Within r2SCAN meta-GGA, Ba2SbO4 [I4/mmm] is found to have a calculated band gap of 0.00 eV. Within r2SCAN meta-GGA, Cr2V3W6 [C2/m, #12] is found to have a calculated band gap of 0.00 eV. Pd3PtSr2 [R-3m, #166] was studied in r2SCAN meta-GGA, where its calculated band gap equals 0.00 eV. Within r2SCAN meta-GGA, AgCa3In [Cmcm, #63] is found to have a calculated band gap of 0.00 eV. Within HSE06 hybrid DFT, Cd4F6Se [R-3m, #166] is found to have a calculated band gap of 1.29 eV. N2NiY2 [I4/mmm, #139] was studied in HSE06 hybrid DFT, where its calculated band gap equals 0.00 eV. Ho5Mg24 [I-43m] was studied in r2SCAN meta-GGA (remark: 4f levels left out), where its calculated band gap equals 0.00 eV. Cl8Co2RbSc [C2/m, #12] was studied in HSE06 hybrid DFT, where its calculated band gap equals 4.21 eV. Sc2GeBr2 [R-3m] was studied in HSE06 hybrid DFT, where its calculated band gap equals 0.32 eV. KPb2RbTl2 [P4mm, #99] was studied in HSE06 hybrid DFT, where its calculated band gap equals 0.00 eV. Within HSE06 hybrid DFT, Ca2ScSbO6 [P21/m] is found to have a calculated band gap of 4.71 eV. Within HSE06 hybrid DFT, AgFHO [P2_12_12_1, #19] is found to have a calculated band gap of 1.72 eV. LaNiRhSb2 [P4/nmm, #129] was studied in r2SCAN meta-GGA, where its calculated band gap equals 0.00 eV. RbCrP2O7 [P21/c] was studied in HSE06 hybrid DFT, where its calculated band gap equals 5.03 eV. C12H10N2O [Pc, #7] was studied in HSE06 hybrid DFT, where its calculated band gap equals 3.56 eV. Within HSE06 hybrid DFT, MgCdTi2O6 [R3] is found to have a calculated band gap of 4.84 eV.